formula & symmetry & method & formation energy [eV per atom] & expt. \\
\hline
Al4NAs3 & I-42m & DFT-PBEsol & -0.57 & - \\
ordered Zr$_{0.5}$Ti$_{0.5}$NbN$_2$ & I$\bar{4}$m2 & DFT-r2SCAN & -1.51 & - \\
Hf2TaC2N & P3m1 & DFT-r2SCAN & -1.23 & - \\
TiZrN & Pmn2$_1$ & BLYP & -1.33 & - \\
ordered Hf$_{0.5}$Zr$_{0.5}$NbN$_2$ & Cmmm & DFT-r2SCAN & -1.51 & - \\
BGa$_2$AlN$_4$ & P$\bar{4}$2m & PET-OMat-S (machine-learned potential) & -0.73 & - \\
Sc4Ag3Rh & Im-3m & DFT-PBEsol & -0.44 & - \\
AlCuTa$_2$ & P4/mmm & PET-OMat-S (machine-learned potential) & -0.08 & - \\
Ag$_3$CuI$_4$ & P$\bar{4}$3m & DFT-PBEsol & -0.33 & - \\
Ga3PSb2 & Imm2 & DFT-PBEsol & -0.18 & - \\
IrLaSi$_3$ & I4mm & AM05 & -0.93 & - \\
Co$_6$WTa & P$\bar{6}$m2 & DFT-r2SCAN & 0.02 & - \\
AlIrTi & I4mm & DFT-PBEsol & -0.73 & - \\
L12 CuPt$_3$ & - & PET-OMat-S (machine-learned potential) & -0.11 & - \\
Al$_2$NP & P$\bar{4}$m2 & DFT-PBEsol & -0.76 & - \\
wurtzite copper(I) iodide & - & DFT-PBEsol & -0.29 & CuI (F-43m): formation enthalpy = -0.3512 eV/atom (298 K) \\